Calculated properties

## film of Zr3O(0001) on Ba5Nb4O15(0001)
r2SCAN+rVV10 with HSE06 band edges results
remark: this method failed a lab check: a barrier's change between two metals on one substrate
electron barrier: 0.27 eV
hole barrier: 3.83 eV

## P-421m BaSe3(100) on Fm-3m SrCl2(111)
r2SCAN+rVV10 results
work of separation: 0.42 J/m²
shortest distance across: 3.02 Å
interface dipole: 0.23 eV